the reaction NH* → H* + N* on Ru(10-11) by RPBE//rev-vdW-DF2 (remark: not checked against measurements) → Δ_rE for separately adsorbed species -0.01 eV